DFT results

| compound | system | method | remark | isotropic component of the ¹⁷⁷Hf hyperfine tensor [MHz] | ¹⁷⁷Hf anisotropic hyperfine parameter b (A∥ = a + 2b) [MHz] |
|---|---|---|---|---|---|
| monoclinic HfO2 | N-on-O substitution complexed with a Ti-on-Hf substitution (N(O)–Ti(Hf)), charge 0, spin 1/2, on the O site with 3 Hf at a mean 2.08 Å, about C1 symmetry, nucleus: Hf with 6 O at 2.02 to 2.27 Å and 1 N at 2.22 Å, 2.22 Å from the atom with the most spin | DD-PBE0 on HSE06 geometries | hardly checked against measurements for such a metal; this charge is never the stable one; the isotropic part lacks core polarization | -15.9 | -0.54 |